First-principles data

Calculations on cubic Ga7Ti in Fm-3m, #225 ((001) plane strained biaxially by +0.5%) with MACE-MPA-0 (machine-learned potential) yield an E(ε) − E(0) of 0.263 meV atom⁻¹ and an average in-plane normal stress (+ tensile, − compressive) of 0.488 GPa.

With PET-OMAD-S (machine-learned potential), we obtain for delta-Ni3Ta ((001) plane strained biaxially by -1%) an E(ε) − E(0) of 2.914 meV atom⁻¹ and an average in-plane normal stress (+ tensile, − compressive) of -3.996 GPa.

With GFN1-xTB (tight binding), we obtain for tetragonal HfPd8 in I4/mmm, #139 (+3% strain along [001], no Poisson relaxation) an E(ε) − E(0) of 7.355 meV atom⁻¹ and a σ (uniaxial, tension positive) of 4.371 GPa.

With r2SCAN, we obtain for cubic Cu4IrTi in F-43m, #216 ((001) plane strained biaxially by +1.2%) (remark: doubtful) an E(ε) − E(0) of 3.683 meV atom⁻¹.

With rVV10, we obtain for C6H2Ga2Cl2O4 in P-1 (-0.8% uniaxial strain along [100]) an E(ε) − E(0) of 0.036 meV atom⁻¹ and a σ (uniaxial, tension positive) of -0.085 GPa.

Calculations on Ru ((0001) plane strained biaxially by -0.8%) with EAM (force field) yield an E(ε) − E(0) of 3.922 meV atom⁻¹ and an average in-plane normal stress (+ tensile, − compressive) of -6.072 GPa.

With SevenNet-l3i5 (machine-learned potential), we obtain for trigonal Hf2N4Zr3 in P-3m1, #164 ((0001) plane strained biaxially by +3%) an E(ε) − E(0) of 28.25 meV atom⁻¹ and an average in-plane normal stress (+ tensile, − compressive) of 10.88 GPa.

Calculations on cubic GePt7 in Fm-3m, #225 (-1% uniaxial deformation along [110]) with PET-OMat-S (machine-learned potential) yield an E(ε) − E(0) of 0.564 meV atom⁻¹ and a σ (uniaxial, tension positive) of -1.262 GPa.